DFT results

According to GGA-PBEsol, Zn substituting for Mg (site 3 of 3) in Mg5In (C2/m) (1 in 45) (remark: doubtful) has an average DOS within approximately ±0.4 eV of the Fermi level of 0.394 states/eV per atom.

At the r²SCAN level, triclinic SrMg$_5$TeSe$_5$ (P1) shows a calculated bandgap of 2.36 eV.